{"compound": "reaction RuO4* → RuO3* + O* on Ru/Si-terminated CsCl-type RuSi(110) precovered with 12.3 O per nm²", "system": "surface cell area 0.97 nm²", "method": "rev-vdW-DF2", "remark": "the layer has a lower arrangement that the search missed; the barrier may be too high, as the path starts above the reactants' lowest state; the surface itself rearranges; the layer rearranges into a higher form than its reference, and a lower one may exist; the search may have missed a lower arrangement of the layer; may include a further rebuilding of the surface; an earlier saddle may be higher", "Ru-O distance in the transition state (breaking bond) [Å]": 2.83, "magnitude of the transition state's imaginary frequency (rigid slab) [cm-1]": 101, "net Bader charge on the adsorbate in the transition state [e]": -4.00, "zero-point correction to the forward barrier [eV]": -0.02}